Compound  Symmetry  System  Method  Remark  Result
o-HfO2  Pca2_1, #29  La_{Hf} defect, charge +2, spin 3/2, about C1 symmetry, nucleus: O with 2 Hf at 2.01 to 2.12 Å, 1 O at 2.29 Å and 1 La at 2.48 Å, 2.29 Å from the atom with the most spin  PBEsol on HSE06 geometries  a lower, rearranged state exists; the ground state is unsure; the defect's images may have set the spin's place; the electron may be partly the host's own  isotropic ¹⁷O hyperfine constant A_iso -9.47 MHz; ¹⁷O anisotropic HFCC A_aniso (A∥ = A_iso + 2A_aniso) -17.5 MHz; CQ(¹⁷O) -5.13 MHz; net spin within the atom's Voronoi cell 0.347 electrons
rutile GeO2  P4_2/mnm, #136  (Al_{Ge} + Ga_{Ge}) complex, charge -1, spin 1/2, about Cs symmetry, nucleus: O with 2 Ge at 1.86 to 1.87 Å and 1 Al at 1.88 Å, 2.67 Å from the atom with the most spin, mean of 2 alike  r²SCAN on HSE06 geometries  in a test radical the isotropic part was over 25% off the all-electron value  isotropic ¹⁷O hyperfine constant A_iso -4.86 MHz; ¹⁷O anisotropic HFCC A_aniso (A∥ = A_iso + 2A_aniso) -6.57 MHz